DFT results

At the r2SCAN+rVV10 level, In2TeS4 in I4/m shows a conduction-band effective mass of 0.33 m₀.
At the r2SCAN+rVV10 level, CdZnMnTe3 in Imm2 shows a distance between the nearest zinc and tellurium atoms of 2.65 angstrom, a distance between the nearest manganese and tellurium atoms of 2.71 angstrom and a distance between the nearest cadmium and tellurium atoms of 2.80 angstrom.
According to r²SCAN, FeCo4Ir in P4/mmm has an elastic stiffness constant C11 of 307 GPa, an elastic stiffness constant C12 of 150 GPa, an elastic stiffness constant C13 of 183 GPa, an elastic stiffness constant C33 of 302 GPa, an elastic stiffness constant C44 of 160 GPa and an elastic stiffness constant C66 of 157 GPa.
According to r²SCAN, ScNi2Si2 in I4/mmm has a volume-specific absorption cross-section σ_abs/V of a small sphere in H₂O (400–700 nm) of 20 μm²/μm³ and a volume-specific absorption cross-section σ_abs/V of a small sphere in H₂O (700–1350 nm) of 6.6 μm²/μm³.
According to r2SCAN+rVV10, C26H36N4O6 in P-1 has an energy offset between the first and second valence bands of 0.01 eV.
At the r²SCAN level, CoPt2 in I4/mmm shows an unscreened plasma frequency of 6.98 eV, a r.m.s. Fermi speed of 6.48 ×10⁵ m/s, a figure of merit ρ_0λ of 7.45 ×10⁻¹⁶ Ω m², a min. plasma freq. of 5.44 eV, a ħω_p (max) of 7.64 eV and a resistivity–mean free path product along the best axis of 6.04 ×10⁻¹⁶ Ω m².
At the r²SCAN level, La3Ni2Ge2 in Immm shows a bulk elastic modulus of 71 GPa.
At the r²SCAN level, CaNi5Si2 in Immm shows an optical reflectivity R at 450 nm of 53 %, an optical reflectivity R at 550 nm of 60 %, an optical reflectivity R at 633 nm of 63 % and an optical reflectivity R at 650 nm of 63 %.
According to r2SCAN+U, MnPaF6 in R-3 has a magnitude of the spin contribution to the manganese magnetic moment in the presence of SOC of 4.27 μ_B, a magnitude of the spin contribution to the protactinium magnetic moment in the presence of SOC of 0.77 μ_B and a total spin moment M_spin with spin–orbit coupling (SOC) of 5.94 μB per formula unit.
At the r²SCAN level, BaYCu2Ge2 in P-3m1 shows an elastic stiffness constant C11 of 143 GPa, an elastic stiffness constant C12 of 25.5 GPa, an elastic stiffness constant C13 of 49.2 GPa, an elastic stiffness constant C33 of 84.2 GPa, an elastic stiffness constant C44 of 34.0 GPa and an elastic stiffness constant C14 of 6.0 GPa.
At the r²SCAN level, Ti2WPt in P4/mmm shows an unscreened plasma frequency of 4.85 eV, a r.m.s. Fermi speed of 4.69 ×10⁵ m/s, a figure of merit ρ_0λ of 11.1 ×10⁻¹⁶ Ω m², a min. plasma freq. of 3.16 eV, a ħω_p (max) of 5.50 eV and a resistivity–mean free path product along the best axis of 8.81 ×10⁻¹⁶ Ω m².
According to r²SCAN, ZrP2S6 in P42/m has an E_hull of 0.0 meV atom⁻¹, a cohesive energy per atom of 4.15 eV per atom and a crystallographic density D_x of 2.60 g/cm^3.
At the r2SCAN+rVV10 level, Pb7SnTe8 in Fm-3m shows a bulk elastic modulus of 45 GPa.
At the r²SCAN level, CaSc2TiO6 in R3 shows a ΔE_f of -3.58 eV per atom.
According to r2SCAN+U, BiCu3Ni4O12 in Im-3 has a distance between the nearest copper and oxygen atoms of 1.86 angstrom, a distance between the nearest nickel and oxygen atoms of 1.94 angstrom and a distance between the nearest bismuth and oxygen atoms of 2.57 angstrom.
At the r²SCAN level, BaRh3Zn2 in P6/mmm shows a real part of the dielectric function at 633 nm of -9.4 and an optical dielectric constant (imaginary part, 633 nm) of 16.